Crystal, Symmetry, Case, Functional, Remark, Result
orthorhombic AuBa2S4Sb, "Pmmm, No. 47", at a pressure of 1.5 GPa, PET-OMat-S (machine-learned potential), doubtful: it relaxed to a cell whose proportions differ from the given one's by over 8%, atomic volume 28.6 Å^3/atom
monoclinic Pt3S2Se4, "C2/m, No. 12", "C2/m-ordered, unlike-pair fraction 50%", PBE+D3(BJ), -, computed energy band gap 0.00 eV
Mn5Si3-type Si3Zr5, -, -, PBE+rVV10L, -, density of states within about 0.4 eV of the Fermi energy 0.513 states/eV per atom
trigonal CGe3Si2, "P3m1, No. 156", (11-20) plane strained biaxially by +1%, GFN1-xTB (tight binding), -, atomic volume 20.0 Å^3/atom
tetragonal CrMoO6, "P4/n, No. 85", -, PBE, doubtful, highest phonon frequency at q = 0 for the cell used in the calculation 1031 cm-1
monoclinic ordered Mg0.2Cd0.4Zn0.4Se, "C2/m, No. 12", -, PBE, -, atomic volume 21.5 Å^3/atom
trigonal Co3Cu4Pt, "P3m1, No. 156", -, EAM (force field), -, atomic volume 11.8 Å^3/atom
tetragonal ordered Al0.5Ga0.5P, "P-4m2, No. 115", -, PBE, -, unit-cell parameter a 3.896 angstrom; cell length c 5.504 angstrom; ρ_calc 3.153 g/cc; mean NN distance 2.383 angstrom